Simulation summary

Mn4GaSiC2 (P-6m2) by DFT-r2SCAN -> first-neighbor distance r(Mn–C) 1.96 angstrom, first-neighbor distance r(Mn–Si) 2.52 angstrom, first-neighbor distance r(Mn–Ga) 2.64 angstrom
Ba5Sr4Ca4 (Cm) by DFT-r2SCAN -> nearest-neighbour spacing d(Ca–Ca) 3.77 angstrom, first-neighbor distance r(Sr–Ca) 4.00 angstrom, first-neighbor distance r(Ba–Ca) 4.14 angstrom, nearest-neighbour spacing d(Ba–Ba) 4.36 angstrom
K2PtC2 (P-3m1) by DFT-r2SCAN -> nearest-neighbour spacing d(C–C) 1.27 angstrom, first-neighbor distance r(Pt–C) 1.97 angstrom, first-neighbor distance r(K–C) 3.01 angstrom
Cs2Ni2PuS4 (C2/m) by DFT-r2SCAN -> first-neighbor distance r(Ni–S) 2.28 angstrom, first-neighbor distance r(Pu–S) 2.76 angstrom, first-neighbor distance r(Cs–S) 3.46 angstrom
Ag3Sb3O6(PO4)2 (P21/c) by DFT-r2SCAN -> first-neighbor distance r(P–O) 1.50 angstrom, first-neighbor distance r(Sb–O) 1.94 angstrom, first-neighbor distance r(Ag–O) 2.35 angstrom
Li4CrPu3S8 (R-3m, #166) by DFT-r2SCAN -> first-neighbor distance r(Cr–S) 2.55 angstrom, first-neighbor distance r(Li–S) 2.68 angstrom, first-neighbor distance r(Pu–S) 2.75 angstrom
Ta3Nb4Rh (P4/mmm) by DFT-r2SCAN -> first-neighbor distance r(Nb–Rh) 2.79 angstrom, first-neighbor distance r(Ta–Nb) 2.83 angstrom
K3NbO3S (P21/m, #11) by DFT-r2SCAN -> first-neighbor distance r(Nb–O) 1.83 angstrom, first-neighbor distance r(Nb–S) 2.36 angstrom, first-neighbor distance r(K–O) 2.63 angstrom
YMn2B2 (C2/c) by DFT-r2SCAN -> nearest-neighbour spacing d(B–B) 1.74 angstrom, first-neighbor distance r(Mn–B) 2.10 angstrom, first-neighbor distance r(Y–B) 2.75 angstrom
Sc2Si (Pnma, #62) by DFT-r2SCAN -> first-neighbor distance r(Sc–Si) 2.71 angstrom
K2HfI2Br4 (I4/mmm, #139) by r²SCAN+rVV10 -> first-neighbor distance r(Hf–Br) 2.59 angstrom, first-neighbor distance r(Hf–I) 2.87 angstrom, first-neighbor distance r(K–I) 3.73 angstrom
La4CuZnRh2O12 (P-1, #2) by DFT-r2SCAN -> first-neighbor distance r(Rh–O) 1.99 angstrom, first-neighbor distance r(Cu–O) 2.03 angstrom, first-neighbor distance r(Zn–O) 2.04 angstrom, first-neighbor distance r(La–O) 2.39 angstrom
Sc4MgCu2Au (R-3m) by DFT-r2SCAN -> first-neighbor distance r(Sc–Cu) 2.79 angstrom, first-neighbor distance r(Sc–Au) 2.81 angstrom, first-neighbor distance r(Sc–Mg) 2.95 angstrom
Na2UTeO7 (Ama2) by DFT-r2SCAN -> first-neighbor distance r(U–O) 1.84 angstrom, first-neighbor distance r(Te–O) 1.90 angstrom, first-neighbor distance r(Na–O) 2.33 angstrom
AcPdTeO6 (P-31c, #163) by DFT-r2SCAN -> first-neighbor distance r(Te–O) 1.93 angstrom, first-neighbor distance r(Pd–O) 2.10 angstrom, first-neighbor distance r(Ac–O) 2.53 angstrom
C6H6CdN4O4 (P-1, #2) by r²SCAN+rVV10 -> first-neighbor distance r(O–H) 0.97 angstrom, first-neighbor distance r(C–H) 1.08 angstrom, nearest-neighbour spacing d(N–N) 1.15 angstrom, first-neighbor distance r(C–O) 1.26 angstrom, first-neighbor distance r(O–N) 1.32 angstrom, nearest-neighbour spacing d(C–C) 1.37 angstrom
MgAg9Ga2 (P4/mmm) by DFT-r2SCAN -> nearest-neighbour spacing d(Ag–Ag) 2.87 angstrom, first-neighbor distance r(Ag–Ga) 2.87 angstrom, first-neighbor distance r(Mg–Ag) 2.90 angstrom
Li5Ba2As3 (Cmc21) by DFT-r2SCAN -> first-neighbor distance r(Li–As) 2.50 angstrom, nearest-neighbour spacing d(Li–Li) 2.63 angstrom, first-neighbor distance r(Li–Ba) 3.10 angstrom, first-neighbor distance r(Ba–As) 3.25 angstrom
CsRb2CdCl5 (I4/mcm, #140) by r²SCAN+rVV10 -> first-neighbor distance r(Cd–Cl) 2.45 angstrom, first-neighbor distance r(Rb–Cl) 3.19 angstrom, first-neighbor distance r(Cs–Cl) 3.66 angstrom
Pd5Te (C2/m, #12) by DFT-r2SCAN -> first-neighbor distance r(Pd–Te) 2.59 angstrom
RbMgPdCl6 (C2) by r²SCAN+rVV10 -> first-neighbor distance r(Pd–Cl) 2.33 angstrom, first-neighbor distance r(Mg–Cl) 2.43 angstrom, first-neighbor distance r(Rb–Cl) 3.23 angstrom
Rb2(H6TeO6)(SO4) (P21/c, #14) by DFT-r2SCAN -> first-neighbor distance r(H–O) 0.99 angstrom, first-neighbor distance r(S–O) 1.48 angstrom, first-neighbor distance r(Te–O) 1.92 angstrom, first-neighbor distance r(Rb–O) 2.91 angstrom
CuAl2-type iron digermanide by DFT-r2SCAN -> nearest-neighbour spacing d(Fe–Fe) 2.46 angstrom, first-neighbor distance r(Fe–Ge) 2.55 angstrom
Li3PtRh3O8 (R-3m) by DFT-r2SCAN -> first-neighbor distance r(Pt–O) 2.02 angstrom, first-neighbor distance r(Rh–O) 2.06 angstrom, first-neighbor distance r(Li–O) 2.18 angstrom